Computed values

According to rev-vdW-DF2, CHNH adsorbed on the (10-11) facet of Ni2Al3 with Al as the terminating layer has a smallest bond length between C of the adsorbate and Al of the surface of 2.00 Å, a smallest bond length between N of the adsorbate and Al of the surface of 1.94 Å, a carbon–hydrogen bond length in the adsorbate of 1.10 Å, a carbon–nitrogen bond length in the adsorbate of 1.50 Å and a nitrogen–hydrogen bond length in the adsorbate of 1.03 Å. At the rev-vdW-DF2 level, CH2CNCH2 adsorbed on the Al/Cu-terminated (001) surface of η2-CuAl, indexed with b < c < a shows a smallest bond length between C of the adsorbate and Al of the surface of 2.07 Å, a smallest bond length between C of the adsorbate and Cu of the surface of 2.01 Å, a smallest bond length between N of the adsorbate and Al of the surface of 1.92 Å, a carbon–hydrogen bond length in the adsorbate of 1.10 Å, an internal C-C bond length of the adsorbate of 1.45 Å and a longest C-N bond length in the adsorbate of 1.46 Å. According to rev-vdW-DF2, CH3CH(CH2)CH3 on Al-terminated D0₂₃-ZrAl3(110) has a smallest bond length between C of the adsorbate and Al of the surface of 2.02 Å and an internal C-C bond length of the adsorbate of 1.53 Å.